Simulation summary

ordered Sn0.25Si0.75O2 in P2/m, No. 10 was studied in PBE, where its hole mass (harmonic mean over directions) equals 1.387 m_e, its shear modulus (Hill average) equals 152.1 GPa, its Young's modulus (Hill average) equals 377.6 GPa, its Poisson's ratio (Hill average) equals 0.241 and its longitudinal speed of sound in a polycrystal equals 9.407 km/s.